When P substituting for Zn in stannite Cu2ZnGeSe4 [I-42m] (1 in 4) is calculated with BEEF-vdW, the computed electronic gap between occupied and empty levels is 0.000 eV.

We ran r²SCAN on a P_As center in monoclinic AsGa4N3 [Pm] (on 1 of 4 sublattice sites) and found that its computed electronic gap between occupied and empty levels is 0.000 eV.

We ran AM05 on Au substituting for Sn in α-PbO2-type SnO2 [Pbcn] (12.5% Au) and found that its computed electronic gap between occupied and empty levels is 0.000 eV.

We ran SCAN+rVV10 on a vanadium-on-Mo substitution in cubic CoGaMo [F-43m] (on 1 of 8 sublattice sites) and found that its computed electronic gap between occupied and empty levels is 0.000 eV.